Q: What does r2SCAN+rVV10 give for trigonal CeGaBr (space group No. 164)?
A: The average QTAIM charge of Ce is 1.57 e, the average QTAIM charge of Ga is -0.85 e and the average QTAIM charge of Br is -0.72 e.

Q: What does HSE06 with a spin-orbit shift give for 1L-Bi2Se3/1L-PbI2?
A: The theoretical Eg(bottom layer) is 2.450 eV and the theoretical Eg(top layer) is 0.792 eV.

Task: estimate the r2SCAN+U shifted to the HSE06 gap result for tetragonal FePdTeO6 (space group No. 102).
Answer: 589 nm absorption coefficient due to k-conserving transitions 50 per μm

Q: What does HSE06 with a spin-orbit shift give for PbI2 on GaSe?
A: The theoretical Eg(bottom layer) is 2.983 eV and the theoretical Eg(top layer) is 2.450 eV.

Task: estimate the r2SCAN+U result for monoclinic iron(III) sulfate fluoride (Fe(SO4)F) (space group No. 15) (at a temperature of 300 K).
Answer: four-phonon share of heat-carrying phonon scattering in per cent 8 and off-diagonal contribution to lattice thermal conductivity in percent 7

Q: What does r2SCAN+rVV10 with HSE06 band edges give for F vacancy in Nb2OF8 (space group P2/c) (site 4g at 0.46 0.1 0.08, in the growth that favours it most)?
A: The formation energy in the 0 charge state with the Fermi level at the valence band maximum is 0.81 eV.

Q: What does r²SCAN give for hexagonal pentacalcium fluoride triphosphate (Ca5(PO4)3F) (space group No. 176) (at a temperature of 300 K)?
A: The κL along c in a single 100 nm grain is 1.6 W m-1 K-1.

Task: estimate the r²SCAN result for cubic MnCuAuZn (space group No. 216).
Answer: universal anisotropy index (5G_V/GR + KV/KR − 6) 76

Q: What does r²SCAN give for cubic Ba2Au6GaSi (space group No. 225)?
A: The Vzz at the Au nucleus is -31.7 ×10²¹ V/m², the EFG asymmetry parameter η at the Au site is 0.00, the absolute value of the nuclear quadrupole coupling constant of gold is 419 MHz and the highest ν_NQR(Au) is 210 MHz.

Task: estimate the r²SCAN result for tetragonal lutetium disilicate (Lu2Si2O7) (space group No. 96).
Answer: largest electro-optic tensor element rij 0.02 pm/V and maximum n³r 0.13 pm/V

Q: What does r2SCAN + SOC give for Ti2Co2Sn (space group Cmmm)?
A: The magnetocrystalline anisotropy constant is 0.21 MJ/m³ and the magnetic anisotropy energy (MAE) is 0.051 meV per magnetic atom.

Q: What does r²SCAN give for trigonal PbAlIO6 (space group No. 149)?
A: The root-mean-square displacement of Pb along one axis at 298 K is 0.096 Å, the root-mean-square displacement of Al along one axis at 298 K is 0.072 Å, the root-mean-square displacement of I along one axis at 298 K is 0.061 Å and the root-mean-square displacement of O along one axis at 298 K is 0.085 Å.

Task: estimate the HSE06 + SOC result for the junction between Ge and In0.0625Ga0.9375P0.6875Sb0.3125, strained to Ge (110).
Answer: theoretical Eg(second layer) 1.470 eV

Task: estimate the r2SCAN + SOC result for rhombohedral Zr2CoZn3 (space group No. 166).
Answer: Zr orbital moment for magnetization along the c axis -0.024 Bohr magnetons and mL(Zr) with spins along the a direction -0.022 Bohr magnetons

Q: What does r²SCAN give for orthorhombic Ni3Pd5 (space group No. 65)?
A: The energy above hull (E_hull) is 40 meV atom⁻¹, the electronic DOS g(EF) is 0.76 per eV per atom and the band-structure Sommerfeld coefficient γ_band is 14.32 mJ/(mol K²).

Q: What does r²SCAN give for tetragonal Co4PtAl5 (space group No. 123) (remark: The state that began with all its spins parallel has moments of quite other sizes, and lies 15 meV per spin above this order in r2SCAN, which is far less than in the model. So its spins don't follow the model, and none of these values can be relied on)?
A: The antiferromagnetic ordering temperature is 211 K, the molecular-field ordering temperature is 309 K, the magnon bandwidth is 439 meV, the maximum magnon velocity v_max is 79 km s⁻¹ and the slowest magnon speed is 47 km s⁻¹.

Q: What does DD-RSH-CAM give for a Zr(La) center in monoclinic LaCuSe2 (space group No. 14) (remark: further charges may be stable)?
A: The (0/+) CTL above the VBM is 1.45 eV and the (0/+) CTL below the CBM is 0.45 eV.

Q: What does r²SCAN give for rhombohedral Eu6OsO12 (space group No. 148)?
A: The Vzz at the Os nucleus is -4.34 ×10²¹ V/m², the EFG asymmetry parameter η at the Os site is 0.00, the absolute value of the nuclear quadrupole coupling constant of osmium is 90.2 MHz and the highest ν_NQR(Os) is 45.1 MHz.

Task: estimate the r2SCAN+rVV10 result for monoclinic Cu2In2Te3S (space group No. 5).
Answer: root-mean-square displacement of Cu along one axis at 0 K 0.053 Å, root-mean-square displacement of In along one axis at 0 K 0.043 Å, root-mean-square displacement of Te along one axis at 0 K 0.040 Å and root-mean-square displacement of S along one axis at 0 K 0.052 Å

Q: What does r²SCAN give for Ni2Pd3Zn (space group Cmmm)?
A: The Ni 3d contribution to N(EF) in states per eV per Ni atom is 0.94, the Pd 4d contribution to N(EF) in states per eV per Pd atom is 0.22 and the Zn 3d contribution to N(EF) in states per eV per Zn atom is 0.006.

Task: estimate the r²SCAN result for Gd3Pt2Si4 (space group C2/m).
Answer: Vzz at the Pt nucleus 29.5 ×10²¹ V/m² and EFG asymmetry parameter η at the Pt site 0.01

Task: estimate the r2SCAN+rVV10 shifted to the HSE06 gap result for triclinic CaAg2F6 (space group No. 2).
Answer: long-wavelength limit of the optical refractive index n∞ 1.78, electronic part of the relative permittivity (εel) 3.19, refractive index at a wavelength of 589 nm 1.89, long-wavelength birefringence 0.428, refractive-index anisotropy at 589 nm 0.591 and Abbe number 6.0

Q: What does PBE0 give for body-centered cubic molybdenum?
A: The total magnetic moment per atom is 0.00 μ_B/atom.

Task: estimate the r2SCAN + SOC result for tetragonal Ni12Al3Si (space group No. 123).
Answer: magnetocrystalline anisotropy constant 0.0074 MJ/m³ and magnetic anisotropy energy (MAE) 0.0007 meV per magnetic atom

Task: estimate the r²SCAN result for recoil-free γ-ray resonance absorption by gold-197 in tetragonal Mg4Au (space group No. 87).
Answer: quadrupole splitting (QS) at the Au site 0.39 mm/s, Vzz at the Au nucleus 3.64 ×10²¹ V/m² and EFG asymmetry parameter η at the Au site 0.00

Task: estimate the r²SCAN result for Sr2Ir2GaSi (space group P4mm).
Answer: Vzz at the Ir nucleus 14.3 ×10²¹ V/m², EFG asymmetry parameter η at the Ir site 0.44, absolute value of the nuclear quadrupole coupling constant of iridium 281 MHz and highest ν_NQR(Ir) 145 MHz

Task: estimate the r²SCAN result for tetragonal Ta2VAu2 (space group No. 139).
Answer: Vzz at the Au nucleus -12.7 ×10²¹ V/m², EFG asymmetry parameter η at the Au site 0.00, absolute value of the nuclear quadrupole coupling constant of gold 168 MHz and highest ν_NQR(Au) 83.8 MHz

Task: estimate the r2SCAN with HSE06 band edges result for a C(O) center in benitoite-type KMgP3O9 (12l site at (0.07, 0.41, 0.12)).
Answer: (+/2+) CTL above the VBM 1.36 eV

Q: What does r2SCAN+rVV10 give for triclinic Pb2Se5 (space group No. 1)?
A: The phonon contribution to the Helmholtz free energy (T = 100 K) is 8 meV atom⁻¹.

Q: What does r2SCAN+rVV10 with HSE06 band edges give for Rh(111) on α-silicon nitride-structured Si3N4(10−10)?
A: The Schottky barrier Φn is 4.39 eV.

Task: estimate the r2SCAN + SOC result for orthorhombic CaMnAl4 (space group No. 51).
Answer: magnetocrystalline anisotropy constant 0.017 MJ/m³, magnetic anisotropy energy (MAE) 0.011 meV per magnetic atom, μ₀H_K 0.16 T and hardness parameter κ 0.55

Task: estimate the r²SCAN result for orthorhombic CoIrSi (space group No. 62).
Answer: absolute value of the nuclear quadrupole coupling constant of iridium 163 MHz and highest ν_NQR(Ir) 84.3 MHz